CoMoO₅P (space group #74) by r2SCAN+U → total magnetic moment per atom 0.00 μB per atom
Ti$_2$Mn$_4$Au$_3$ (space group P4/nmm), transition: Néel by PBE force theorem, Monte Carlo → Néel temperature from the magnetic force theorem 1131 K
LiCuVF$_7$ (space group C2) by r2SCAN+U → (V$_{filled}$ − V$_{empty}$)/V$_{empty}$ for Li insertion -1.2 %, average open-circuit voltage (OCV) for full lithium removal 5.05 V, average binding energy of the Li atoms 5.05 eV/atom, energy above competing phases after complete Li removal 32 meV/atom, energy above hull (E$_{hull}$) of the Li-free host framework 32 meV/atom
Sr2MgSb2 (space group Cmc21) by GGA-PBE → formation energy per atom -0.94 eV/atom
CsNi$_2$Se$_3$ (space group R$\bar{3}$m) by r2SCAN+rVV10 → mean atomic volume 24.9 Å³/atom
YSe$_2$ (space group P2$_1$/c) by r²SCAN → formation energy per atom -1.81 eV/atom
SbBr$_3$Cl$_2$ (space group P6$_3$/mmc) by r2SCAN+D4 → total magnetic moment per atom 0.00 μB per atom
LiMnGaAs$_2$ (space group Pmmn) by r2SCAN+rVV10 → total magnetic moment per atom 0.00 μB per atom